Computed values

Nb4AsP3 [C2], +1% uniaxial strain along [010] | DFT-PBEsol (remark: doubtful) | near-Fermi-level density of states (DOS, window half-width ≈ 0.2 eV) 0.123 states/eV per atom
CoAg [R-3m] | DFT-PBE | net spin moment 0.9 μB per atom
Nb2WMoO8 [C2/m] | DFT-HSE06 | computed E_gap 0.0 eV
NaLiTaNbO6 [R3], ε_biax = -3% in the (11-20) plane | DFT-PBE | E_strained − E_unstrained 16.32 meV/atom | mean in-plane stress σ_∥ (positive = tensile) -7.666 GPa
Ga2O3 [R3m] | DFT-PBEsol | total (electronic + ionic) dielectric constant 21; vs expt.: Ga2O3 (C2/m): static permittivity = 10 (approximate)
orthorhombic tridymite (SiO2) [C2221] | DFT-PBE (remark: doubtful) | direction-averaged hole mass m_h (harmonic mean) 2.403 m₀
WSe3 [P4/ncc], ε_biax = -1.5% in the (001) plane | PET-MAD-S 1.6+D3(BJ) (machine-learned potential) (remark: doubtful: it relaxed to a cell whose proportions differ from the given one's by over 8%) | E_strained − E_unstrained 5.606 meV/atom | mean in-plane stress σ_∥ (positive = tensile) -2.166 GPa
CsRbMg2F6 [P-6m2] | PET-MAD-S 1.6+D3(BJ) (machine-learned potential) | Voigt–Reuss–Hill shear modulus 10.36 GPa | aggregate Young's modulus Y (VRH) 28.09 GPa | elastic stiffness c11 50.94 GPa | elastic stiffness c12 22.96 GPa | elastic stiffness c13 7.41 GPa | elastic stiffness c33 129.2 GPa
CoNi3Ge2Si2 [Pmm2], under uniaxial strain of -2.4% in the [010] direction | DFT-r2SCAN | longest Ni–X distance (X = first-shell neighbor) 2.709 Å | mean transverse normal strain 1.286 %
NaAgSe [P4/nmm] | DFT-PBE (remark: doubtful: the pseudopotential, basis or grid may have caused an error) | lowest zone-center optical phonon frequency (negative if imaginary) 53.02 cm-1
Sn3PbO4, sheet, +0.8% uniaxial strain in its plane, at right angles to a shortest lattice vector | rSCAN (remark: doubtful) | EA 2.7 eV
FePdCo2 [P4/mmm] | EAM (force field) | V/N 12 A^3/atom